Hf₄TaN₄ (I4/m), (0 0 1) surface, thickness t = 6.8 Å / WC / work function: 2.62 eV
NaLaOsH₆ (F4̄3m) / PBE0 / calculated largest E_g near the Fermi energy: 4.471 eV / calculated ε(lowest unoccupied) − ε(highest occupied): 4.471 eV
sodium carbodiimide (Na₂CN₂) (C2/m), (1 0 0) surface, thickness t = 7.1 Å / r2SCAN+D3(BJ) / valence band maximum below the vacuum level: 4.17 eV
Mg₂YAu (Cmcm), (0 1 0) surface, thickness t = 15.2 Å / DFT (PBEsol) / surface energy σ: 1.04 J/m^2
BaPd₆Sb₄ (P6̄m2), neutral Sb vacancy defect (6-fold site), calculated in a cell of 33 atoms / HSE12 / DOS within ~0.4 eV of E_F: 0.350 states/eV per atom
B1 gallium mononitride, Cr-for-Ga substitution, on 1 of 27 sublattice sites / DD-r2SCANH / calculated largest E_g near the Fermi energy: 2.377 eV / calculated ε(lowest unoccupied) − ε(highest occupied): 2.377 eV / total magnetic moment per cell: 3 μB / maximum spin magnetic moment on a single atom: 2.686 μB; vs measured: undoped GaN (P63mc): band gap 3.36 eV (bulk)
Mg₃Sc₃CuGe₂ (P6̄2m), (101̄0) surface, thickness t = 12.1 Å / vdW-DF-C09 (remark: doubtful: it includes the strain energy of another functional's geometry) / surface energy σ: 1.55 J/m^2
Fe3Pt (I4/mmm), (100) surface, 9.1 Å film / DFT (PBEsol) / DOS within ~0.2 eV of E_F: 1.110 states/eV per atom / spin polarisation of the electronic states near the Fermi level: -54.96 % / maximum spin magnetic moment on a single atom: 2.966 μB
PtPd₂Cu (Cmcm), (1 1 0) surface, thickness t = 10.8 Å / r2SCAN+rVV10 (remark: doubtful) / DOS within ~0.2 eV of E_F: 1.298 states/eV per atom
Ag₂Cu₃In (Cm) / DFT-LDA / DOS within ~0.2 eV of E_F: 0.302 states/eV per atom
VRh₈ (I4/mmm) / hybrid DFT (HSE06) / DOS within ~0.2 eV of E_F: 0.730 states/eV per atom
Al₂MoO₆ (P4₂/mnm), (0 0 1) surface, thickness t = 4.3 Å / hybrid DFT (HSE06) / calculated energy gap: 3.08 eV
Pt₅Sn₂ (P4/mmm), Pd-for-Pt substitution (12-fold site), on 1 of 20 sublattice sites / DFT (r2SCAN) / DOS within ~0.4 eV of E_F: 0.257 states/eV per atom
CaTiF6 (Fm-3m) / DFT (r2SCAN) / calculated energy gap: 5.36 eV
Zr₂Ag₃ (P4/nmm), (1 0 0) surface, thickness t = 3.5 Å / r2SCAN+D3(BJ)-ATM / surface energy σ: 1.84 J/m^2
Ga₃Al₂As₄Sb (Cm), (0 1 0) surface, thickness t = 8.2 Å / DFT (r2SCAN) / calculated lowest direct band-gap energy E_dir: 1.464 eV